Within HSE06 on r²SCAN+rVV10 geometries, polar orthorhombic (Pca21) Hf0.5Zr0.5O2 with La on 6.25% of the cation sites, Ge on 3.12% of the cation sites and compensating vacancies on 1.56% of the O sites (stress-free, one quasi-random Zr15Hf14La2GeO63 cell, uniform polarization reversal with the polar and spacer layers swapping roles) (remark: includes an atom's hop to another site) is found to have a theoretical band gap (at the transition state) of 5.3 eV.

ZB AlN:Be (Be on 6.25% of cation sites, compensating V_N on 2.08% of N sites) (stress-free, Al₄₅Be₃N₄₇ SQS supercell, one configuration) was studied in DFT-r2SCAN (remark: the same calculation in HSE06 missed its lab check), where its theoretical band gap (counting any defect levels) equals 2.2 eV.

Within HSE06 on r²SCAN+rVV10 geometries, RP Ca₂HfO₄ (film orientation: (001), biaxial strain: +2%, space group: Pbca) (remark: not checked against measurements) is found to have a theoretical band gap of 5.9 eV.

zinc blende AlN doped with 25% Sb on the cation sites (stress-free, Al₃₆Sb₁₂N₄₈ SQS supercell, one configuration) was studied in r²SCAN+rVV10 (remark: the same calculation in HSE06 missed its lab check), where its theoretical band gap (counting any defect levels) equals 0.9 eV.

cubic rocksalt (B1) Al₀.₆₇Sc₀.₃₃N with 16.7% boron substitution on the cation sublattice (stress-free, Al₂₄Sc₁₆B₈N₄₈ SQS supercell, one configuration) was studied in r²SCAN+rVV10 (remark: the same calculation in HSE06 missed its lab check), where its theoretical band gap (counting any defect levels) equals 1.9 eV.

the anatase polymorph of TiO₂ with 1 Pb and 2 Ta incorporated substitutionally at Ti sites for every 8 formula units (lowest-energy configuration found, zero stress, space group P2) was studied in DFT (LDA) (remark: not checked against measurements; one mode may be slightly unstable), where its theoretical band gap equals 1.4 eV.

Within HSE06 on r²SCAN+rVV10 geometries, Al-doped brookite TiO₂ (2 Al on Ti sites and 1 oxygen vacancy per 16 f.u.) (SG P1, 1 SQS cell, unstressed) (remark: not checked against measurements; the brookite cell's phonons weren't tested) is found to have a theoretical band gap of 4.0 eV.

Within DFT-PBEsol, ZnO, layered hexagonal, buckling suppressed by constraint, Be dopant on 41.7% of cation sites (stress-free, Zn₂₈Be₂₀O₄₈ SQS supercell, one configuration) (remark: the same calculation in HSE06 missed its lab check) is found to have a theoretical band gap (counting any defect levels) of 2.1 eV.

monoclinic (P21/c) ZrO2 with Mg on 3.12% of the cation sites and compensating vacancies on 1.56% of the O sites (clamped to the polar phase's (001) plane at +1% biaxial strain, in its own lowest orientation, one quasi-random Zr31MgO63 cell) was studied in HSE06 on r²SCAN+rVV10 geometries (remark: not checked against measurements), where its theoretical band gap (counting any defect levels) equals 5.1 eV.

Within DFT-HSE06, tetragonal P42/nmc ZrO₂ with Ca substituting 3.12% of the cation sites and charge-compensating vacancies on 1.56% of the O sites (stress-free, Zr₃₁CaO₆₃ SQS supercell, one configuration) (remark: not checked against measurements) is found to have a theoretical band gap (counting any defect levels) of 5.5 eV.

HfO₂:In (6.25 cat%) in the monoclinic P21/c phase with compensating V_O on 1.56% of sites (stress-free, Hf₃₀In₂O₆₃ SQS supercell, one configuration) was studied in DFT-r2SCAN (remark: not checked against measurements), where its theoretical band gap (counting any defect levels) equals 3.9 eV.

rutile TiO2 with 2 Sc for Ti and 1 O vacancy in 8 formula units (lowest arrangement found, (110) film at 0% biaxial strain, space group Imm2) was studied in r²SCAN+rVV10 (remark: not checked against measurements; for one orientation of the dopants), where its theoretical band gap equals 2.7 eV.